transition-state theory on r2SCAN+rVV10 run on a-SiCN:H (39 at.% H, Si36N22C28H54), reaction Si-CH3 + H2 → Si-H + CH4 of one molecule with one Si-CH3 bond, one representative site: d(Si–C) = 1.88 Å, attacked Si neighbors 4 C, leaving C neighbors 3 H + 1 Si, ∠Si–C–X = 107°, 113°, 115° from this bond (remark: not checked against measurements; the glass is a bond-switching model; other bonds change too; no tunnelling or back reaction) finished: log10 of the frequency factor in s⁻¹ at 900 °C, zero-point term included = 9.2
transition-state theory on r2SCAN+rVV10 run on methyl-terminated OSG (SiCOH) with Me/Si ≈ 0.67 (Si27C18O45H54 cell), reaction Si-O + HBr → Si-Br + H-O of one molecule with one Si-O bond, one site selected for low final-state energy, d(Si–O) = 1.64 Å, ∠Si–O–Si = 134°, attacked Si with 3 O and 1 C neighbors, leaving O with 2 Si (remark: not checked against measurements; the glass is a bond-switching model; rough, as the saddle's unstable mode wasn't resolved; no tunnelling or back reaction) finished: log10 of the frequency factor in s⁻¹ at 900 °C, zero-point term included = 11.6